Relaxed structures from a DFT study of Mn substituting for Mo at the coincidence interface of tetragonal MoSi2(110) with Ti(0001)

They can include metastable forms and reference structures, such as a clean host or a free molecule. Learned potentials proposed many of the starting structures, and made any amorphous part.

A periodic cell (MnMo23Si48Ti36, net moment 1.7 μB), relaxed in r2SCAN with the first 21 atoms held:
108
Lattice="9.0347 0 0 4.4959 7.8367 0 -0.3944 -0.2284 22.7739" pbc="T T T"
Ti 10.515 4.364 19.083
Ti 2.944 1.772 19.324
Ti 8.995 6.924 19.324
Ti 9.066 1.795 19.374
Ti 4.445 4.382 19.382
Ti 7.566 4.385 19.374
Ti 12.007 6.927 19.382
Ti 5.987 1.741 19.536
Ti 5.987 6.974 19.546
Si 1.507 1.673 21.552
Si 3.768 3.001 21.553
Si 8.192 3.019 21.574
Mo 10.505 4.358 21.635
Si 3.793 5.704 21.577
Si 8.194 5.726 21.552
Si 10.471 7.027 21.553
Mo 8.253 0.445 21.748
Mo 5.99 4.352 21.748
Mo 3.745 0.443 21.766
Si 5.981 1.738 21.974
Si 6.003 6.984 21.979
Si 9.787 3.942 1.086
Si 12.014 5.232 1.087
Si 3.04 0.034 1.242
Si 7.528 0.011 1.16
Si 5.239 1.308 1.242
Si 9.78 1.329 1.161
Mo 3.002 2.632 1.161
Mo 7.543 2.643 1.217
Si 5.253 3.939 1.16
Si 7.517 5.237 1.161
Mo 5.227 6.534 1.216
Mo 9.77 6.546 1.161
Si 1.885 1.991 3.43
Si 4.113 3.281 3.429
Mo 10.901 4.587 3.431
Si 4.12 5.893 3.443
Si 8.658 5.895 3.43
Si 10.886 7.186 3.429
Mo 4.14 0.671 3.461
Mo 8.656 0.668 3.451
Si 6.413 1.988 3.462
Si 8.645 3.28 3.452
Mo 6.384 4.59 3.451
Si 6.364 7.192 3.453
Si 3.027 0.027 5.705
Si 7.535 0.03 5.719
Si 0.733 1.323 5.719
Si 5.268 1.325 5.709
Mo 3.004 2.628 5.703
Mo 7.523 2.631 5.718
Si 5.273 3.936 5.719
Si 9.78 3.938 5.695
Si 2.973 5.228 5.691
Si 7.506 5.228 5.719
Mo 5.248 6.546 5.7
Mo 9.768 6.548 5.703
Mo 4.17 0.688 7.944
Mo 10.871 4.57 7.939
Si 4.145 5.907 7.912
Si 6.354 7.186 7.913
Mo 8.655 0.669 7.996
Si 1.868 1.982 7.995
Si 6.414 1.988 8.044
Si 4.139 3.277 7.996
Si 8.632 3.272 8.038
Mo 6.385 4.589 7.996
Si 8.642 5.884 7.995
Si 10.896 7.211 7.996
Si 3.015 5.252 9.95
Si 2.99 0.005 9.95
Mn 7.53 2.634 10.104
Mo 3.004 2.636 10.182
Mo 5.248 6.545 10.158
Mo 9.775 6.544 10.183
Si 7.561 -0.018 10.393
Si 0.779 1.267 10.393
Si 5.214 1.292 10.378
Si 5.245 3.981 10.393
Si 9.824 3.962 10.372
Si 7.481 5.295 10.393
Ti 3.014 0.015 12.384
Ti 2.988 5.235 12.386
Ti 0.009 0.019 12.619
Ti 6.034 0.04 12.566
Ti 1.442 2.604 12.57
Ti 4.534 2.627 12.565
Ti 7.512 2.623 12.563
Ti 6.014 5.249 12.619
Ti 8.973 5.207 12.568
Ti 10.578 4.401 14.743
Ti 3.005 1.671 14.77
Ti 6.031 1.768 14.835
Ti 8.937 1.77 14.82
Ti 7.483 4.287 14.818
Ti 4.437 4.389 14.781
Ti 12.01 6.916 14.78
Ti 6.063 7.02 14.823
Ti 8.937 7.026 14.771
Ti 1.489 2.599 17.02
Ti 8.988 5.249 17.02
Ti 0.037 -0.017 17.14
Ti 2.957 -0.013 17.126
Ti 6.024 0.039 17.126
Ti 4.529 2.618 17.127
Ti 3.025 5.259 17.052
Ti 5.999 5.291 17.139
Ti 7.474 2.603 17.172

A periodic cell (MnMo23Si48Ti36), relaxed in r2SCAN with the first 21 atoms held:
108
Lattice="9.0347 0 0 4.4959 7.8367 0 -0.3944 -0.2284 22.7739" pbc="T T T"
Ti 10.515 4.364 19.083
Ti 2.944 1.772 19.324
Ti 8.995 6.924 19.324
Ti 9.066 1.795 19.374
Ti 4.445 4.382 19.382
Ti 7.566 4.385 19.374
Ti 12.007 6.927 19.382
Ti 5.987 1.741 19.536
Ti 5.987 6.974 19.546
Si 1.507 1.673 21.552
Si 3.768 3.001 21.553
Si 8.192 3.019 21.574
Mo 10.505 4.358 21.635
Si 3.793 5.704 21.577
Si 8.194 5.726 21.552
Si 10.471 7.027 21.553
Mo 8.253 0.445 21.748
Mo 5.99 4.352 21.748
Mo 3.745 0.443 21.766
Si 5.981 1.738 21.974
Si 6.003 6.984 21.979
Si 9.787 3.942 1.085
Si 12.013 5.232 1.086
Si 3.04 0.034 1.241
Si 7.527 0.011 1.159
Si 5.239 1.308 1.242
Si 9.78 1.329 1.16
Mo 3.002 2.632 1.161
Mo 7.543 2.643 1.218
Si 5.252 3.939 1.159
Si 7.516 5.237 1.16
Mo 5.226 6.534 1.215
Mo 9.77 6.545 1.161
Mo 8.654 0.669 3.45
Si 1.884 1.991 3.428
Si 4.113 3.28 3.428
Mo 6.384 4.589 3.45
Mo 10.9 4.587 3.431
Si 4.119 5.892 3.44
Si 8.657 5.894 3.428
Si 10.885 7.186 3.427
Mo 4.139 0.671 3.46
Si 6.412 1.988 3.464
Si 8.644 3.28 3.454
Si 6.362 7.191 3.45
Si 3.021 0.023 5.7
Si 7.536 0.03 5.717
Si 0.729 1.322 5.717
Si 5.266 1.324 5.708
Mo 3.002 2.628 5.702
Mo 7.522 2.63 5.723
Si 5.274 3.936 5.717
Si 9.779 3.938 5.695
Si 2.976 5.23 5.687
Si 7.503 5.226 5.717
Mo 5.247 6.545 5.696
Mo 9.767 6.548 5.702
Mo 4.154 0.68 7.936
Mo 10.884 4.577 7.935
Si 4.165 5.918 7.924
Si 6.33 7.173 7.922
Mo 8.654 0.667 7.995
Si 1.867 1.981 7.982
Si 4.137 3.277 7.983
Mo 6.383 4.589 7.995
Si 8.641 5.885 7.982
Si 10.895 7.208 7.983
Si 6.409 1.985 8.062
Si 8.633 3.274 8.062
Si 2.974 -0.004 9.933
Si 3.03 5.261 9.939
Mn 5.246 6.544 10.044
Mo 3.001 2.635 10.16
Mo 9.772 6.543 10.159
Si 7.614 -0.088 10.349
Si 0.806 1.186 10.345
Si 5.212 1.292 10.326
Mo 7.522 2.63 10.285
Si 9.824 3.963 10.33
Si 5.21 4.063 10.349
Si 7.423 5.361 10.345
Ti 2.993 0.007 12.357
Ti 2.999 5.243 12.369
Ti 6.045 0.068 12.505
Ti 1.414 2.578 12.51
Ti 4.564 2.623 12.505
Ti 8.933 5.194 12.51
Ti 0.005 0.054 12.581
Ti 6.042 5.228 12.582
Ti 7.519 2.628 12.834
Ti 3.009 1.701 14.74
Ti 10.538 4.377 14.714
Ti 8.966 7.015 14.74
Ti 4.475 4.363 14.767
Ti 6.037 7.003 14.787
Ti 12.006 6.962 14.766
Ti 5.954 1.723 14.867
Ti 9.029 1.716 14.87
Ti 7.479 4.392 14.87
Ti 1.511 2.61 17.029
Ti 3.023 5.258 17.028
Ti 9.008 5.264 17.029
Ti 2.961 -0.011 17.09
Ti 6.023 0.033 17.136
Ti 4.524 2.623 17.136
Ti 0.041 -0.03 17.153
Ti 7.474 2.602 17.175
Ti 5.987 5.302 17.154

A periodic cell (MnMo23Si48Ti36, net moment 0.5 μB), relaxed in r2SCAN with the first 21 atoms held:
108
Lattice="9.0347 0 0 4.4959 7.8367 0 -0.3944 -0.2284 22.7739" pbc="T T T"
Ti 10.515 4.364 19.083
Ti 2.944 1.772 19.324
Ti 8.995 6.924 19.324
Ti 9.066 1.795 19.374
Ti 4.445 4.382 19.382
Ti 7.566 4.385 19.374
Ti 12.007 6.927 19.382
Ti 5.987 1.741 19.536
Ti 5.987 6.974 19.546
Si 1.507 1.673 21.552
Si 3.768 3.001 21.553
Si 8.192 3.019 21.574
Mo 10.505 4.358 21.635
Si 3.793 5.704 21.577
Si 8.194 5.726 21.552
Si 10.471 7.027 21.553
Mo 8.253 0.445 21.748
Mo 5.99 4.352 21.748
Mo 3.745 0.443 21.766
Si 5.981 1.738 21.974
Si 6.003 6.984 21.979
Si 9.786 3.943 1.085
Si 12.013 5.232 1.085
Si 3.039 0.035 1.24
Si 7.527 0.011 1.159
Si 5.238 1.309 1.241
Si 9.779 1.329 1.16
Mo 3.001 2.632 1.16
Mo 7.542 2.643 1.217
Si 5.252 3.939 1.159
Si 7.516 5.237 1.159
Mo 5.226 6.534 1.215
Mo 9.769 6.546 1.16
Si 1.882 1.991 3.428
Si 4.111 3.282 3.428
Mo 10.898 4.587 3.427
Si 4.117 5.893 3.438
Si 8.656 5.896 3.429
Si 6.361 7.193 3.448
Si 10.883 7.187 3.428
Mo 4.138 0.673 3.457
Mo 8.652 0.669 3.451
Si 6.412 1.989 3.462
Si 8.642 3.281 3.451
Mo 6.383 4.59 3.451
Si 3.022 0.025 5.693
Si 7.531 0.03 5.723
Si 0.725 1.322 5.717
Si 5.266 1.326 5.703
Mo 3.001 2.63 5.702
Mo 7.52 2.632 5.723
Si 5.274 3.939 5.718
Si 9.775 3.938 5.69
Si 2.972 5.231 5.681
Si 7.504 5.229 5.724
Mo 5.245 6.547 5.691
Mo 9.765 6.549 5.701
Mo 4.158 0.683 7.926
Mo 10.875 4.578 7.925
Si 4.145 5.907 7.9
Si 6.344 7.187 7.899
Mo 8.636 0.668 8
Si 1.865 1.982 7.985
Si 4.133 3.28 7.987
Mo 6.395 4.592 8.001
Si 8.655 5.9 8.007
Si 10.875 7.198 8.006
Si 6.401 1.986 8.056
Si 8.636 3.278 8.057
Si 2.994 0.002 9.928
Si 2.989 5.268 9.934
Mo 5.243 6.548 10.143
Mn 9.773 6.543 10.081
Mo 2.998 2.638 10.161
Si 5.185 1.223 10.326
Mo 7.517 2.635 10.277
Si 9.841 4.031 10.332
Si 7.515 -0.061 10.353
Si 0.787 1.27 10.358
Si 5.224 3.987 10.363
Si 7.523 5.346 10.355
Ti 2.987 0.016 12.359
Ti 3.031 5.221 12.369
Ti 6.006 0.038 12.515
Ti 1.411 2.622 12.521
Ti 4.564 2.576 12.513
Ti 8.969 5.218 12.528
Ti -0.018 0.064 12.578
Ti 6.069 5.219 12.582
Ti 7.512 2.622 12.828
Ti 2.999 1.701 14.744
Ti 10.55 4.392 14.718
Ti 8.948 7.019 14.733
Ti 4.482 4.354 14.769
Ti 6.027 7.002 14.8
Ti 12 6.954 14.762
Ti 5.966 1.712 14.866
Ti 9.028 1.721 14.874
Ti 7.498 4.383 14.868
Ti 1.509 2.613 17.031
Ti 3.029 5.258 17.03
Ti 9.007 5.261 17.034
Ti 2.956 -0.01 17.095
Ti 6.024 0.029 17.138
Ti 4.523 2.618 17.135
Ti 0.037 -0.03 17.151
Ti 7.47 2.602 17.178
Ti 5.992 5.299 17.151

A periodic cell (MnMo23Si48Ti36), relaxed in r2SCAN with the first 21 atoms held:
108
Lattice="9.0347 0 0 4.4959 7.8367 0 -0.3944 -0.2284 22.7739" pbc="T T T"
Ti 10.515 4.364 19.083
Ti 2.944 1.772 19.324
Ti 8.995 6.924 19.324
Ti 9.066 1.795 19.374
Ti 4.445 4.382 19.382
Ti 7.566 4.385 19.374
Ti 12.007 6.927 19.382
Ti 5.987 1.741 19.536
Ti 5.987 6.974 19.546
Si 1.507 1.673 21.552
Si 3.768 3.001 21.553
Si 8.192 3.019 21.574
Mo 10.505 4.358 21.635
Si 3.793 5.704 21.577
Si 8.194 5.726 21.552
Si 10.471 7.027 21.553
Mo 8.253 0.445 21.748
Mo 5.99 4.352 21.748
Mo 3.745 0.443 21.766
Si 5.981 1.738 21.974
Si 6.003 6.984 21.979
Si 9.785 3.941 1.085
Si 12.012 5.231 1.085
Si 3.04 0.034 1.243
Si 7.526 0.01 1.157
Si 5.237 1.306 1.243
Si 9.779 1.328 1.158
Mo 2.999 2.632 1.161
Mo 7.54 2.64 1.219
Si 5.251 3.937 1.157
Si 7.515 5.235 1.158
Mo 5.227 6.534 1.216
Mo 9.769 6.543 1.161
Mo 8.652 0.666 3.449
Si 1.882 1.987 3.425
Si 4.111 3.276 3.425
Mo 6.381 4.586 3.449
Mo 10.896 4.584 3.434
Si 4.117 5.89 3.434
Si 8.654 5.894 3.425
Si 10.881 7.185 3.425
Mo 4.138 0.669 3.465
Si 6.406 1.983 3.469
Si 8.639 3.276 3.451
Si 6.364 7.192 3.452
Si 3.04 0.033 5.73
Si 7.531 0.028 5.709
Si 0.727 1.319 5.71
Mo 3.005 2.614 5.706
Mo 7.511 2.622 5.723
Si 5.271 3.93 5.709
Si 9.773 3.933 5.692
Si 2.971 5.225 5.681
Si 7.501 5.223 5.71
Mo 5.25 6.546 5.686
Mo 9.757 6.555 5.706
Si 5.251 1.313 5.75
Mn 4.153 0.677 7.886
Mo 10.879 4.572 7.912
Si 4.141 5.902 7.889
Si 6.339 7.176 7.878
Mo 8.646 0.671 7.971
Si 1.888 1.967 7.969
Si 4.137 3.239 7.967
Mo 6.384 4.576 7.971
Si 8.64 5.907 7.97
Si 10.863 7.225 7.967
Si 6.377 1.965 8.058
Si 8.636 3.273 8.05
Si 3.042 0.032 9.821
Si 3.019 5.251 9.921
Mo 3.019 2.625 10.126
Mo 5.266 6.553 10.114
Mo 9.775 6.56 10.126
Mo 7.513 2.62 10.254
Si 9.845 3.974 10.328
Si 7.563 -0.046 10.36
Si 0.82 1.256 10.36
Si 5.194 1.28 10.359
Si 5.225 3.994 10.361
Si 7.493 5.332 10.362
Ti 3.022 0.029 12.277
Ti 3.013 5.254 12.354
Ti 6.043 0.095 12.547
Ti 1.443 2.607 12.531
Ti 4.582 2.608 12.546
Ti 8.974 5.209 12.531
Ti 0.016 0.076 12.583
Ti 6.063 5.235 12.584
Ti 7.524 2.64 12.808
Ti 3.013 1.684 14.73
Ti 10.568 4.397 14.718
Ti 8.951 7.032 14.728
Ti 4.47 4.381 14.764
Ti 12.016 6.949 14.765
Ti 6.057 7.02 14.785
Ti 5.988 1.745 14.88
Ti 9.017 1.742 14.869
Ti 7.492 4.377 14.871
Ti 1.513 2.612 17.028
Ti 3.033 5.264 17.035
Ti 9.012 5.268 17.027
Ti 0.041 -0.023 17.147
Ti 2.966 -0.008 17.093
Ti 6.027 0.033 17.137
Ti 4.524 2.629 17.137
Ti 5.991 5.302 17.148
Ti 7.479 2.608 17.187

A periodic cell (MnMo23Si48Ti36), relaxed in r2SCAN with the first 21 atoms held:
108
Lattice="9.0347 0 0 4.4959 7.8367 0 -0.3944 -0.2284 22.7739" pbc="T T T"
Ti 10.515 4.364 19.083
Ti 2.944 1.772 19.324
Ti 8.995 6.924 19.324
Ti 9.066 1.795 19.374
Ti 4.445 4.382 19.382
Ti 7.566 4.385 19.374
Ti 12.007 6.927 19.382
Ti 5.987 1.741 19.536
Ti 5.987 6.974 19.546
Si 1.507 1.673 21.552
Si 3.768 3.001 21.553
Si 8.192 3.019 21.574
Mo 10.505 4.358 21.635
Si 3.793 5.704 21.577
Si 8.194 5.726 21.552
Si 10.471 7.027 21.553
Mo 8.253 0.445 21.748
Mo 5.99 4.352 21.748
Mo 3.745 0.443 21.766
Si 5.981 1.738 21.974
Si 6.003 6.984 21.979
Si 9.788 3.943 1.088
Si 12.012 5.231 1.088
Si 3.04 0.035 1.24
Si 7.528 0.011 1.157
Si 5.24 1.309 1.241
Si 9.78 1.329 1.158
Mo 3.002 2.631 1.161
Mo 7.544 2.643 1.219
Si 5.253 3.939 1.157
Si 7.517 5.237 1.158
Mo 5.226 6.534 1.216
Mo 9.77 6.546 1.161
Mo 8.655 0.669 3.45
Si 1.883 1.993 3.425
Si 4.112 3.282 3.425
Mo 6.385 4.589 3.449
Mo 10.9 4.587 3.436
Si 4.116 5.89 3.443
Si 8.659 5.893 3.425
Si 6.362 7.191 3.444
Si 10.886 7.185 3.425
Mo 4.141 0.672 3.462
Si 6.416 1.99 3.461
Si 8.648 3.283 3.459
Si 3.025 0.025 5.694
Si 7.536 0.031 5.71
Si 0.731 1.325 5.71
Si 5.269 1.325 5.705
Mo 2.997 2.639 5.706
Mo 7.531 2.635 5.723
Si 5.275 3.936 5.71
Si 9.791 3.944 5.736
Si 2.958 5.219 5.715
Si 7.506 5.226 5.71
Mo 5.241 6.542 5.687
Mo 9.774 6.538 5.706
Mo 4.156 0.681 7.915
Mn 10.883 4.577 7.886
Si 4.15 5.91 7.879
Si 6.351 7.184 7.889
Mo 8.65 0.676 7.972
Si 1.864 2.017 7.967
Si 6.402 1.981 8.049
Si 4.114 3.288 7.97
Mo 6.388 4.581 7.972
Si 8.67 5.865 7.966
Si 10.893 7.183 7.97
Si 8.663 3.291 8.058
Si 2.958 5.219 9.827
Si 2.977 -0.003 9.916
Mo 2.981 2.645 10.127
Mo 5.228 6.534 10.115
Mo 9.771 6.52 10.127
Si 5.181 1.273 10.327
Mo 7.525 2.631 10.251
Si 7.549 -0.059 10.364
Si 0.794 1.255 10.359
Si 5.204 3.99 10.363
Si 9.832 3.967 10.367
Si 7.477 5.315 10.359
Ti 3.017 0.021 12.344
Ti 2.996 5.243 12.29
Ti 6.016 0.064 12.526
Ti 4.546 2.6 12.525
Ti -0.005 0.057 12.584
Ti 1.423 2.588 12.551
Ti 6.04 5.218 12.584
Ti 8.947 5.196 12.551
Ti 7.519 2.627 12.806
Ti 3.008 1.681 14.748
Ti 10.566 4.393 14.709
Ti 8.949 7.022 14.748
Ti 4.449 4.375 14.751
Ti 12.004 6.933 14.752
Ti 6.045 7.007 14.797
Ti 5.975 1.734 14.867
Ti 9.005 1.729 14.874
Ti 7.478 4.364 14.874
Ti 1.506 2.612 17.029
Ti 3.025 5.258 17.03
Ti 9.008 5.258 17.029
Ti 0.037 -0.03 17.148
Ti 2.957 -0.015 17.101
Ti 6.026 0.032 17.133
Ti 4.525 2.626 17.133
Ti 5.985 5.297 17.148
Ti 7.472 2.6 17.188

A periodic cell (MnMo23Si48Ti36), relaxed in r2SCAN with the first 21 atoms held:
108
Lattice="9.0347 0 0 4.4959 7.8367 0 -0.3944 -0.2284 22.7739" pbc="T T T"
Ti 10.515 4.364 19.083
Ti 2.944 1.772 19.324
Ti 8.995 6.924 19.324
Ti 9.066 1.795 19.374
Ti 4.445 4.382 19.382
Ti 7.566 4.385 19.374
Ti 12.007 6.927 19.382
Ti 5.987 1.741 19.536
Ti 5.987 6.974 19.546
Si 1.507 1.673 21.552
Si 3.768 3.001 21.553
Si 8.192 3.019 21.574
Mo 10.505 4.358 21.635
Si 3.793 5.704 21.577
Si 8.194 5.726 21.552
Si 10.471 7.027 21.553
Mo 8.253 0.445 21.748
Mo 5.99 4.352 21.748
Mo 3.745 0.443 21.766
Si 5.981 1.738 21.974
Si 6.003 6.984 21.979
Si 9.788 3.94 1.083
Si 12.014 5.23 1.083
Si 3.041 0.032 1.239
Si 7.529 0.009 1.159
Si 5.24 1.306 1.239
Si 9.78 1.326 1.16
Mo 3.001 2.629 1.161
Mo 7.544 2.642 1.215
Si 5.253 3.937 1.158
Si 7.518 5.235 1.159
Mo 5.228 6.531 1.213
Mo 9.771 6.544 1.16
Mo 8.656 0.665 3.449
Si 1.883 1.985 3.429
Si 4.112 3.276 3.425
Si 8.646 3.275 3.448
Mo 10.9 4.582 3.426
Si 4.119 5.889 3.433
Si 8.66 5.892 3.425
Si 6.365 7.189 3.444
Si 10.889 7.184 3.429
Mo 4.141 0.668 3.456
Si 6.415 1.983 3.458
Mo 6.386 4.585 3.45
Si 3.025 0.019 5.69
Si 7.551 0.031 5.739
Si 0.72 1.308 5.739
Si 5.271 1.32 5.697
Mo 2.997 2.619 5.7
Mo 7.529 2.616 5.721
Si 5.276 3.931 5.717
Si 9.779 3.931 5.683
Si 2.977 5.223 5.676
Si 7.505 5.221 5.717
Mo 5.246 6.546 5.685
Mo 9.776 6.547 5.699
Mo 4.166 0.679 7.92
Mn 8.657 0.659 7.889
Mo 10.877 4.567 7.918
Si 4.144 5.947 7.887
Si 6.312 7.204 7.886
Si 1.84 1.961 7.979
Si 6.446 1.954 8.04
Si 8.64 3.226 8.04
Si 4.141 3.275 7.975
Mo 6.389 4.577 7.975
Si 8.639 5.88 7.973
Si 10.923 7.221 7.977
Si 2.983 -0.001 9.917
Si 3.015 5.253 9.923
Mo 2.993 2.629 10.142
Mo 9.784 6.546 10.142
Mo 5.232 6.568 10.103
Mo 7.543 2.589 10.243
Si 5.197 1.282 10.334
Si 9.835 3.966 10.337
Si 7.477 5.313 10.346
Si 7.553 -0.052 10.381
Si 0.811 1.258 10.385
Si 5.227 3.992 10.351
Ti 2.99 0.048 12.35
Ti 2.999 5.269 12.362
Ti 6.008 0.073 12.545
Ti 4.548 2.614 12.526
Ti 8.95 5.203 12.532
Ti -0.018 0.097 12.597
Ti 1.426 2.615 12.555
Ti 6.05 5.221 12.589
Ti 7.504 2.639 12.809
Ti 10.553 4.414 14.722
Ti 8.937 7.021 14.748
Ti 3.009 1.694 14.751
Ti 4.456 4.373 14.765
Ti 6.03 7.016 14.796
Ti 12.005 6.962 14.776
Ti 5.968 1.746 14.872
Ti 9.007 1.745 14.879
Ti 7.485 4.376 14.872
Ti 1.506 2.618 17.029
Ti 3.027 5.264 17.037
Ti 9.004 5.264 17.033
Ti 2.953 -0.011 17.101
Ti 6.018 0.037 17.136
Ti 4.523 2.629 17.139
Ti 5.986 5.303 17.149
Ti 0.038 -0.023 17.154
Ti 7.469 2.604 17.189

A slab (MnMo23Si48Ti36, net moment 13.1 μB), relaxed in r2SCAN with the first 21 atoms held:
108
Lattice="9.0347 0 0 4.4959 7.8367 0 0 0 33.43" pbc="T T F"
Ti 10.516 4.363 13.016
Ti 2.945 1.771 13.257
Ti 9.066 1.794 13.306
Ti 4.446 4.381 13.315
Ti 7.566 4.384 13.306
Ti 8.995 6.923 13.257
Ti 12.007 6.926 13.315
Ti 5.987 1.74 13.469
Ti 5.987 6.973 13.479
Si 1.507 1.672 15.484
Si 3.769 3 15.485
Si 8.193 3.018 15.507
Si 3.794 5.703 15.51
Si 8.194 5.725 15.484
Si 10.472 7.026 15.485
Mo 10.506 4.357 15.568
Mo 3.746 0.442 15.699
Mo 8.253 0.444 15.681
Mo 5.991 4.351 15.681
Si 5.982 1.737 15.907
Si 6.004 6.983 15.912
Ti 2.99 0.005 6.515
Ti 6.007 0.009 6.547
Ti 4.495 2.615 6.546
Ti 7.502 2.618 6.511
Ti 12.021 5.235 6.506
Ti 9.018 0.004 6.551
Ti 10.516 2.606 6.558
Ti 5.993 5.231 6.552
Ti 8.992 5.233 6.557
Ti 3.007 1.713 8.691
Ti 8.962 1.748 8.695
Ti 6.018 1.758 8.712
Ti 7.475 4.315 8.698
Ti 4.474 4.36 8.687
Ti 10.535 4.374 8.663
Ti 5.998 6.979 8.716
Ti 8.976 7.003 8.688
Ti 12.005 6.959 8.69
Ti 10.516 2.591 10.976
Ti 8.98 5.246 10.976
Ti 3.024 5.255 11.003
Ti 6.02 0.047 11.083
Ti 4.537 2.613 11.083
Ti 7.477 2.601 11.107
Ti 5.998 5.291 11.095
Ti 4.534 7.821 11.096
Ti 7.438 7.812 11.079
Si 9.394 3.714 17.79
Si 11.621 5.003 17.789
Si 4.844 1.079 17.946
Si 9.386 1.1 17.864
Mo 2.608 2.403 17.866
Mo 7.15 2.414 17.921
Si 4.859 3.71 17.863
Si 7.123 5.007 17.864
Mo 4.833 6.305 17.921
Mo 9.376 6.316 17.866
Si 7.141 7.641 17.946
Si 11.629 7.618 17.863
Si 1.49 1.761 20.129
Si 3.719 3.052 20.129
Mo 10.508 4.359 20.137
Si 3.727 5.664 20.147
Si 8.263 5.666 20.129
Si 10.492 6.958 20.129
Mo 3.744 0.441 20.166
Mo 8.259 0.443 20.152
Si 6.015 1.757 20.162
Si 8.254 3.054 20.151
Mo 5.992 4.357 20.152
Si 5.967 6.962 20.157
Si 4.864 1.09 22.419
Si 9.381 1.09 22.406
Mo 2.608 2.4 22.409
Mo 7.128 2.401 22.422
Si 4.869 3.711 22.405
Si 9.393 3.714 22.404
Si 7.112 5.008 22.406
Si 11.62 5.003 22.397
Mo 4.853 6.317 22.398
Mo 9.373 6.319 22.409
Si 7.12 7.63 22.412
Si 11.636 7.627 22.405
Si 3.738 5.671 24.644
Si 5.97 6.964 24.645
Mo 3.732 0.434 24.665
Mo 8.267 0.429 24.661
Si 1.493 1.76 24.698
Si 6.012 1.755 24.695
Si 3.723 3.041 24.698
Si 8.242 3.046 24.694
Mo 5.984 4.371 24.662
Mo 10.519 4.366 24.663
Si 8.263 5.67 24.698
Si 10.484 6.966 24.698
Mo 2.608 2.401 26.848
Mo 7.127 2.401 26.824
Mn 4.856 6.318 26.786
Mo 9.374 6.318 26.848
Si 4.914 3.71 26.949
Si 7.091 4.969 26.95
Si 11.635 5.011 26.905
Si 7.112 7.625 26.907
Si 11.657 7.667 26.949
Si 4.839 1.076 26.953
Si 9.337 1.091 26.95
Si 9.413 3.724 26.952

A slab (MnMo23Si48Ti36, net moment 10 μB), relaxed in r2SCAN with the first 21 atoms held:
108
Lattice="9.0347 0 0 4.4959 7.8367 0 0 0 33.43" pbc="T T F"
Ti 10.516 4.363 13.016
Ti 2.945 1.771 13.257
Ti 9.066 1.794 13.306
Ti 4.446 4.381 13.315
Ti 7.566 4.384 13.306
Ti 8.995 6.923 13.257
Ti 12.007 6.926 13.315
Ti 5.987 1.74 13.469
Ti 5.987 6.973 13.479
Si 1.507 1.672 15.484
Si 3.769 3 15.485
Si 8.193 3.018 15.507
Si 3.794 5.703 15.51
Si 8.194 5.725 15.484
Si 10.472 7.026 15.485
Mo 10.506 4.357 15.568
Mo 3.746 0.442 15.699
Mo 8.253 0.444 15.681
Mo 5.991 4.351 15.681
Si 5.982 1.737 15.907
Si 6.004 6.983 15.912
Ti 3.003 0.013 6.514
Ti 7.514 2.626 6.511
Ti 12.033 5.243 6.505
Ti 6.018 0.017 6.551
Ti 9.03 0.013 6.554
Ti 4.507 2.625 6.55
Ti 10.527 2.615 6.562
Ti 6.003 5.24 6.555
Ti 9.004 5.243 6.561
Ti 3.017 1.718 8.692
Ti 6.03 1.767 8.714
Ti 8.968 1.756 8.698
Ti 7.485 4.319 8.698
Ti 4.481 4.369 8.69
Ti 10.548 4.383 8.664
Ti 6.011 6.988 8.717
Ti 8.984 7.011 8.692
Ti 12.014 6.963 8.691
Ti 10.521 2.595 10.976
Ti 8.985 5.249 10.976
Ti 3.029 5.26 11.005
Ti 6.026 0.051 11.084
Ti 4.541 2.615 11.084
Ti 7.481 2.605 11.108
Ti 6.003 5.294 11.096
Ti 4.539 7.823 11.096
Ti 7.442 7.816 11.08
Si 9.395 3.713 17.788
Si 11.621 5.003 17.789
Si 4.844 1.078 17.944
Si 9.386 1.099 17.864
Mo 2.607 2.402 17.868
Mo 7.149 2.414 17.923
Si 4.858 3.71 17.861
Si 7.123 5.008 17.861
Mo 4.834 6.304 17.923
Mo 9.377 6.316 17.868
Si 7.141 7.641 17.946
Si 11.631 7.618 17.864
Si 1.487 1.759 20.132
Si 3.719 3.052 20.124
Si 8.256 3.052 20.146
Mo 10.508 4.359 20.137
Si 3.726 5.665 20.147
Si 8.264 5.666 20.125
Si 10.495 6.959 20.132
Mo 3.744 0.441 20.167
Mo 8.261 0.44 20.157
Si 6.015 1.754 20.157
Mo 5.991 4.359 20.156
Si 5.967 6.963 20.157
Si 4.866 1.091 22.407
Si 9.366 1.082 22.434
Mo 2.603 2.396 22.407
Mo 7.133 2.392 22.412
Si 4.871 3.711 22.405
Si 9.392 3.713 22.392
Si 7.111 5.006 22.405
Si 11.625 5.005 22.392
Mo 4.849 6.325 22.413
Mo 9.38 6.322 22.407
Si 7.116 7.626 22.407
Si 11.651 7.636 22.434
Mo 3.743 0.441 24.648
Mn 8.261 0.44 24.591
Mo 5.991 4.359 24.644
Mo 10.508 4.359 24.646
Si 6.041 1.736 24.67
Si 1.489 1.752 24.659
Si 3.728 3.049 24.685
Si 8.244 3.012 24.669
Si 3.738 5.706 24.669
Si 8.254 5.669 24.685
Si 5.941 6.982 24.67
Si 10.493 6.966 24.659
Si 9.356 1.074 26.799
Mo 2.592 2.39 26.815
Mo 7.152 2.357 26.79
Mo 9.39 6.327 26.815
Mo 4.831 6.361 26.79
Si 11.662 7.643 26.799
Si 4.84 1.081 26.931
Si 4.907 3.731 26.928
Si 9.407 3.727 26.93
Si 7.075 4.987 26.928
Si 11.61 4.991 26.93
Si 7.142 7.636 26.931
